DFT results

hexagonal Al2Sr [P6/mmm, no. 191], (11-20) facet, slab thickness = 11.6 Å by PET-OMat-S (machine-learned potential) -> surface energy σ 1.0 J/m²
NaCl-type NNp, (001) facet, slab thickness = 14.4 Å by PBEsol -> surface energy σ 1.6 J/m²